DFT-HSE06 predicts that a thin (001)-oriented layer of Ca4PtAu (with a thickness of about 11 Å, orientation given in the ordered crystal's own axes) has a density of electronic states g(E) within roughly 0.2 eV on either side of the Fermi level of 0.534 states/eV per atom.
SG4 predicts that LaPtGe2 (space group Cmcm, No. 63) has a density of electronic states g(E) within roughly 0.2 eV on either side of the Fermi level of 0.376 states/eV per atom.